Q: What does rVV10 give for Pd2TeSeO6 (space group Cm, no. 8) (remark: doubtful: the cell and its end members may not have kept one structure)?
A: The mixing energy relative to PdSeO3 and PdTeO3 in the C2/m structure is 13.13 meV per atom.